r2SCAN+rVV10 gives a surface O atom (bonded to Al, and to W of the adsorbate; 0.5 Å above the adsorbate-free surface's top heavy atom) beside the adsorbed product of the step WF5* → WF4* + F* (earlier: WF6 dissociates at its bond to F) on bare, unpassivated (0001) surface of the α polymorph of Al$_{2}$O$_{3}$ (coverage 0.73 per nm²) (remark: the product may have lower forms) a bond distance R(O–Al) of 2.14 Å and an interatomic distance of the O-W bond (substrate to adsorbate) of 1.73 Å.